Simulation summary

Mo2 Nb1 Te8 W1 (Pm, no. 6) | r2SCAN+D3(BJ)-ATM | density of states within about 0.4 eV of the Fermi level 0.292 states/eV per atom
Hf9Ta3In10 (C2/m) | GGA-PBE | density of states within about 0.4 eV of the Fermi level 0.853 states/eV per atom | energy of mixing from Ta6In5 and Hf6In5 in the P63/mmc structure -16.14 meV/atom